| formula | space group | system | functional | ΔHf [eV/atom] | measured |
|---|---|---|---|---|---|
| alpha-silver gallate | R-3m | - | r²SCAN+rVV10 | -1.47 | - |
| diboron trioxide | C2 | NSP calculation | GGA-PBE | -2.38 | B2O3 (phase not stated): formation enthalpy -1271.9 kJ/mol, or -2.6365 eV/atom (single crystal, 298.15 K, fluorine combustion calorimetry) |
| IrU5Sb3 | P63/mcm | - | GGA-PBE | -0.25 | - |
| CoHf2P | P21/m | - | r2SCAN meta-GGA | -0.92 | - |
| MnTl2Cl5 | P4/mmm | - | r²SCAN+U+rVV10 | -1.23 | - |
| VSiN2 | R-3m | - | r2SCAN meta-GGA | -0.90 | - |
| BaMo6S8 | R-3 | - | GGA-PBE | -0.93 | - |
| TlScLi | P-6m2 | - | r2SCAN meta-GGA | -0.28 | - |
| Ti6Ni7Al8Si8 | Fm-3m | - | r2SCAN meta-GGA | -0.64 | - |
| Ir5Ta2Ti | P4/mmm | - | GGA-PBE | -0.63 | - |
| TiCa2O4 | Fd-3m | - | HSE06 hybrid DFT | -3.13 | - |
| Ca2PtSn | F-43m | - | GGA-PBE | -0.64 | - |
| Cd4Au | Im-3m | - | r2SCAN meta-GGA | -0.03 | - |
| MnMgSi | P4/nmm | - | r2SCAN meta-GGA | -0.18 | - |
| GaIrMn | P3m1 | - | GGA-PBE | -0.26 | - |
| SrBa3B8O16 | Pnc2 | - | r²SCAN+rVV10 | -2.92 | - |
| thorium hexaboride | Pm-3m | - | r2SCAN meta-GGA | -0.53 | formation enthalpy -66 kcal/mol (cubic, D2_1 type, 298 K) |
| Be2KF5 | P321 | - | r²SCAN+rVV10 | -3.45 | - |
| La2Ni4B5 | C2/m | no spin | GGA-PBE | -0.40 | - |
| GaPt4Mn2Ti | Cmmm | - | GGA-PBE | -0.61 | - |
| Y2Os2Rh3B4 | Fmmm | - | r2SCAN meta-GGA | -0.69 | - |
| LiHCl2 | Cm | - | optB86b-vdW | -1.28 | - |
| PbGa2K2 | I4/mmm | - | r2SCAN meta-GGA | -0.19 | - |
| MgGa2Te4 | Pc | - | r²SCAN+rVV10 | -0.57 | - |